crystal	symmetry	case	functional	magnetic moment [μB per atom]
intermetallic Ag2Rh3Zn	#123	on the lattice of Ag2Cu3Zn	GGA-PBEsol	0.08
Fe2Co3Ge	P-3m1	-	HSEsol	1.83
intermetallic HfTiMoCo	#99	-	r2SCAN meta-GGA	0.13
Hf2VTiN4	Pmm2	-	optB86b-vdW	0.10